First-principles data

Crystal	System	Method	ECN of Mg	Average first-shell bond length of Mg [Å]	ECN of Hf	Average first-shell bond length of Hf [Å]	ECN of Zr	Average first-shell bond length of Zr [Å]
tetragonal (P42/nmc) Hf0.5Zr0.5O2 with Mg on 3.12% of the cation sites and compensating vacancies on 1.56% of the O sites	clamped to the polar phase's (001) plane at -1% biaxial strain, in its own lowest orientation, one quasi-random Zr16Hf15MgO63 cell	r²SCAN+rVV10	5.1	2.093	6.6	2.130	6.7	2.150